## amorphous SiO2 with 4.1 OH per nm², reaction O-H* + HfCpCl3 → O-HfCl3* + CpH (HfCpCl3 = trichloro(cyclopentadienyl)hafnium) at a full inhibitor layer of (dimethylamino)trimethylsilane (bound by SiMe3(NMe2) + H* → SiC3H9* + C2H7N; 2.8 per nm²), less one molecule per cell,, 1.45 nm² cell
r2SCAN+rVV10 results
remark: one patch of a glass that a learned potential made; the slab has a lower form
Bader atomic charge of the O atom taking part in the reaction, at the transition state: -1.47 e
Bader atomic charge of the H atom taking part in the reaction, at the transition state: 0.49 e
Bader atomic charge of the Hf atom taking part in the reaction, at the transition state: 2.46 e
Bader atomic charge of the C atom taking part in the reaction, at the transition state: -0.19 e

## amorphous InGaZnO4 of low density (5.24 g/cm³), Zn atom (bonded to 3 O; 3.17 Å from the defect) at an O vacancy holding one H (charge +1; as H on metal; the missing O was bonded to 2 Ga and 1 Zn; nearest metals Ga at 1.9 Å, Zn at 2.7 Å, Ga at 3.1 Å, Zn at 3.2 Å and Ga at 3.3 Å)
LAK on r2SCAN geometries results
remark: such values missed their lab check; a learned potential made the glass
QCC C_Q for Zn-67: 48.3 MHz